| crystal | space group | system | theory | remark | result |
|---|---|---|---|---|---|
| CoAl₂ | P4/mmm, #123 | - | HSE | - | formation energy -0.3 eV/atom |
| Nb₄Co₃Ir | I4/mmm, #139 | -1.5% uniaxial deformation along [110] | GGA-PBEsol | - | volume 14 Å³/atom |
| Pt₂Zn₂Ga | P3̄m1, #164 | - | BLYP | doubtful: it relaxed to a cell whose proportions differ from the given one's by over 8% | volume 18 Å³/atom |
| PdAl₂ | Fm3̄m, #225 | - | EAM (force field) | - | lowest optical phonon at the zone centre (negative if imaginary) 206.1 cm⁻¹ |
| MgYCuZn | F4̄3m, #216 | - | vdW-DF3-opt1 | - | volume 18 Å³/atom |
| Ba₂Mg₃In | R3̄m, #166 | - | GGA-PBEsol | - | density of states within about 0.2 eV of the Fermi level 0.832 states/eV per atom; shear modulus (Hill average) 16.14 GPa; Young's modulus (Hill average) 40.37 GPa; elastic constant C11 49.59 GPa; elastic constant C12 17.56 GPa; elastic constant C13 14.90 GPa |
| Zn₂ScAl₃O₈ | R3̄m, #166 | in the Zn₂ScGa₃O₈ lattice | DSH | - | calculated band gap 6.5 eV |
| ordered In₀.₅Ga₀.₅S | R3m, #160 | in the InGaSe₂ lattice | RS-DDH+SOC | - | calculated band gap 1.7 eV |
| HfZr₂C₃ | P3m1, #156 | -1.6% (0001) biaxial strain | r²SCAN | - | energy relative to the unstrained cell 6.588 meV/atom; mean in-plane stress, positive in tension -4.143 GPa |
| NbVFe | Imma, #74 | in the NbMnFe lattice | rMS-RPBEl | - | density of states within about 0.2 eV of the Fermi level 1.117 states/eV per atom |
| AuCu₅In₂ | I4/mmm, #139 | - | GGA-PBEsol | - | density of states within about 0.2 eV of the Fermi level 0.285 states/eV per atom; shear modulus (Hill average) 40.47 GPa; Young's modulus (Hill average) 110.4 GPa; elastic constant C11 189.7 GPa; elastic constant C12 94.61 GPa; elastic constant C13 124.7 GPa |
| Co₂VSi₃ | P4̄m2, #115 | - | GGA-PBEsol | - | density of states within about 0.2 eV of the Fermi level 0.471 states/eV per atom; shear modulus (Hill average) 85.76 GPa; Young's modulus (Hill average) 224.8 GPa; elastic constant C11 296.3 GPa; elastic constant C12 151.9 GPa; elastic constant C13 142.7 GPa |